First-principles data

| compound | symmetry | method | result |
|---|---|---|---|
| CsHg2InF6 | #82 | r²SCAN+rVV10 | highest Γ-point phonon frequency without LO–TO splitting 525 cm-1 |
| KSnBr3 | #11 | r²SCAN+rVV10 | highest Γ-point phonon frequency without LO–TO splitting 195 cm-1; phonon frequency ω of the strongest Raman-active mode with 120 < ω < 400 cm⁻¹ 195 cm-1; absolute Raman efficiency of the dominant line in the 120–400 cm⁻¹ window 622.0 10⁻⁹ per cm and steradian; total Raman efficiency S_tot in the 120–400 cm⁻¹ window without LO lines 804.5 10⁻⁹ per cm and steradian; area of the most intense Raman band in the 120–400 cm⁻¹ range as a percentage of the full-spectrum area 40 % |